Simulation summary

Compound  Symmetry  Case  Method  Theoretical band gap [eV]  expt.
NiCu4(100) surface  #12  10.7 Å thick  LDA  0.00  bulk Cu0.8Ni0.2 (alloy): band gap 0 eV (metallic, no gap)